Formula & Symmetry & Case & Functional & Remark & Result \\
\hline
W4S7Te & P3m1 & neutral W vacancy (site 3 of 4), 36-atom cell, from the pure elements & revTPSS & doubtful: it includes the strain energy of another functional's geometry & formation enthalpy 6.33 eV \\
B2CTe & R3m & sheet, 3 layers & r2SCAN+rVV10+SOC & doubtful & WF 4.16 eV \\
Cd5ZnSeTe5 & P3m1 & As_Te center (site 4 of 5), sublattice concentration 1/15 & GGA-PBEsol & - & ΔE_sub 1.33 eV \\
Fe3Co2Ni & Cmmm & (100) surface plane, 3.9 Å thin film & GGA-PBE & - & magnetic moment per atom 2.14 μB/atom \\
RbKBrI & P4/mmm & (110) surface plane, 10.6 Å thin film & GGA-PBE & - & surface formation energy 0.09 J/m2 \\
Pb & - & (001) film, about 7 Å thick, with Bi for the outermost Pb & BLYP & - & WF 4.11 eV \\
Pt2GeSi & - & (010) film, about 12 Å thick (on the ordered crystal's own axes) & optB88-vdW & - & WF 4.89 eV \\
BaSrHf2O6 & Cmmm & neutral Hf vacancy, 30-atom cell & BLYP & - & net spin magnetic moment per cell 4 μB; largest local spin magnetic moment μ_spin 0.600 μB \\